Simulation summary

Within r²SCAN, an O atom (bonded to 2 In and 1 Ga; 2.95 Å from the defect) at an O vacancy (charge +2; the missing O was bonded to 1 In, 2 Ga and 1 Zn; nearest metals In at 2.2 Å, Zn at 2.4 Å, Ga at 2.5 Å, Ga at 2.8 Å and In at 3.1 Å) in a-InGaZnO<sub>4</sub> (cooling rate 3 K/ps) (remark: such values missed their lab check; a learned potential made the glass) is found to have an electric quadrupole coupling constant C_Q of the O-17 nucleus of 2.82 MHz and an asymmetry η<sub>Q</sub> of the quadrupole coupling tensor of 0.36.